Simulation summary

DFT-PBEsol run on Sc4Al3N7 (R-3m), -1.5% biaxial strain in the (0001) plane finished: electron effective mass = 0.33 m_e
GLLB-SC run on tetragonal KInTe₂ (I4/mcm, #140) finished: electron effective mass = 0.28 m_e